Calculated properties

[WC] KLaTi2O6 (space group P4/mmm), +3.6% shear strain between [100] and [001] (remark: doubtful): hole conductivity effective mass (directional harmonic mean) = 1.361 m0
[PBEsol] TiSi2O6 (space group C222): hole conductivity effective mass (directional harmonic mean) = 2.117 m0
[PBEsol] Bi2AsPO8 (space group C2): hole conductivity effective mass (directional harmonic mean) = 1.706 m0
[PBEsol] m-ZrO2, -0.75% [010] uniaxial strain (remark: doubtful): hole conductivity effective mass (directional harmonic mean) = 2.505 m0
[LAK] AgLiCSe3 (space group Cc): hole conductivity effective mass (directional harmonic mean) = 0.883 m0
[PBE] ordered LiCa0.5Sr0.5H3 (space group P4/mmm) (remark: doubtful): hole conductivity effective mass (directional harmonic mean) = 0.317 m0
[MS2] ordered W0.5Mo0.5S1.25Se0.75, freestanding sheet, uniaxial strain of +1.2% in the sheet plane, transverse to the shortest primitive vector (remark: doubtful): hole conductivity effective mass (directional harmonic mean) = 2.644 m0
[AM05] Al2ScYN4 (space group Pmmm): hole conductivity effective mass (directional harmonic mean) = 0.288 m0
[GFN1-xTB (tight binding)] GeSi5C6 (space group Cm): hole conductivity effective mass (directional harmonic mean) = 0.703 m0
[LDA] HfZnSi2O7 (space group C2): hole conductivity effective mass (directional harmonic mean) = 2.748 m0
[LAK] TiZnO3 (space group C2/m) (remark: doubtful): hole conductivity effective mass (directional harmonic mean) = 1.290 m0
[optB88-vdW] ordered In0.5Al0.5Sb (space group Cm), +0.75% isotropic strain within the (010) plane: hole conductivity effective mass (directional harmonic mean) = 0.082 m0
[PBEsol] Ba4Hf2ZrTiO12 (space group I4mm) (remark: doubtful): hole conductivity effective mass (directional harmonic mean) = 1.227 m0
[vdW-DF-cx] Al2TlKCl8 (space group Cmmm) (remark: doubtful): hole conductivity effective mass (directional harmonic mean) = 2.362 m0
[BLYP] ZnTlY3P4 (space group P-43m): hole conductivity effective mass (directional harmonic mean) = 0.873 m0
[r2SCAN] Cs2NaYCl6 (space group Fm-3m), on the lattice of Cs2NaLaCl6 (remark: doubtful): hole conductivity effective mass (directional harmonic mean) = 2.047 m0